Simulation summary

Crystal; Space group; Case; Method; Remark; Near-Fermi-level density of states (DOS, window half-width ≈ 0.2 eV) [states/eV per atom]
rock-salt LuSe; Fm-3m; (110) surface, 8.0 Å film; DFT-PBE; -; 0.562
rhombohedral Pb2CGe; R3m; (11-20)-oriented surface, 8.2 Å thin film; DFT-PBEsol; doubtful; 0.456